otherwise hydrogen-covered silicon (001)-(2×1) surface, reaction SiH2Cl2(g) → SiHCl2* + H* (dissociative adsorption) at the two atoms of one dimer (bare Ge and bare Ge), cell cross-section 2.36 nm² parallel to the surface
functional: rev-vdW-DF2//r2SCAN+rVV10
remark: not checked against measurements
adsorption energy before reaction (negative if bound): -0.40 eV
E_rxn (product vs. separated reactants): -1.60 eV

Si(100)-(2×1), with one H on each dimer atom, reaction Si-H* + Si2H6 → Si-SiH3* + SiH4 (ligand exchange on a hydrogen-ended surface), 1.18 nm² cell
functional: HSE06-D3(BJ)//r2SCAN+rVV10
remark: not checked against measurements
reactant adsorption energy (negative if bound): -0.54 eV
overall reaction energy ΔE (isolated reactants → isolated products): -0.39 eV
relative energy of the adsorbed product state before desorption (separated reactants = 0): -0.62 eV
desorption energy of the gas-phase product: 0.23 eV

α-cristobalite SiO2(101) with 4.9 single silanols per nm², etch step (*O)SiF3 + NH3(g) → *OH + SiF3(NH2)(g) (NH3 breaking the last Si-O back bond; once the site has reacted with 2 HF), 1.63 nm² cell
functional: rev-vdW-DF2//r2SCAN+rVV10
remark: not checked against measurements
reactant adsorption energy (negative if bound): -0.91 eV
overall reaction energy (isolated reactants to isolated products): 0.57 eV
energy of the separated products relative to the separated reactants for the best site found: 0.50 eV
relative energy of the adsorbed product state (separated reactants = 0): -0.10 eV
desorption energy of the gas-phase product: 0.67 eV

2×1 reconstruction of the clean Ge(001) surface, reaction GeCl2(g) → GeCl2* (addition to dangling bonds; the Ge atom bridges the two sites) at neighbouring atoms of two dimers in one row (bare Ge and bare Ge), cell cross-section 2.56 nm² parallel to the surface
functional: HSE06-D3(BJ)//r2SCAN+rVV10
remark: not checked against measurements; one of the step's bonds has already formed
adsorption energy before reaction (negative if bound): -1.07 eV